With rev-vdW-DF2, we obtain for the band of the rock of CH3 bonded to Si (the highest in wavenumber of 3 such; 3 modes per cell) at the reacting site before the step O-SiMe3* + GaMe3 → O-GaMe2* + SiMe4 (earlier: SiMe3(NMe2) binds at O-H and loses NMe2 as HNMe2) on α-cristobalite SiO2(101) with 4.9 single silanols per nm² (1.6 nm² cell) (remark: not checked against measurements) an IR intensity per cell from the dynamic dipole normal to the surface of 37 km/mol.